When electron transport in ClInO₃Te (P2₁/c, monoclinic) is calculated with HSE06 + SOC, the (S²σ/τ)_max at T = 300 K subject to abs(S) ≥ 100 μV/K is 9.0 ×10¹⁰ W/(m K² s). We ran r2SCAN on ClLaNb₂O₇Rb₂ (P4/mmm, tetragonal) and found that its convex hull distance ΔE_hull is 19 meV per atom, its atomization energy per atom is 5.99 eV atom⁻¹ and its ρ is 4.69 g/cc.